First-principles data

Q: What does SevenNet-0 (machine-learned potential) give for orthorhombic In3Al2As5 (Imm2)?
A: The bulk elastic modulus is 50 GPa.

Task: estimate the GGA-PBEsol result for monoclinic Hg3ZnSe2Te2 (Cm).
Answer: bulk elastic modulus 48 GPa

Q: What does GGA-PBEsol give for orthorhombic TiVGe2 (Imm2)?
A: The bulk elastic modulus is 143 GPa.

Task: estimate the GGA-PBE result for TaMo3 (Fm-3m).
Answer: bulk elastic modulus 246 GPa

Task: estimate the GGA-PBEsol result for trigonal MgHgZn2S4 (P3m1).
Answer: bulk elastic modulus 67 GPa

Task: estimate the PET-MAD-S 1.6 (machine-learned potential) result for TaGe2 (P6222).
Answer: bulk elastic modulus 140 GPa

Q: What does EAM (force field) give for TiTa2W3 (P2/m)?
A: The bulk elastic modulus is 220 GPa.

Task: estimate the r²SCAN result for LiGaSi (F-43m).
Answer: bulk elastic modulus 65 GPa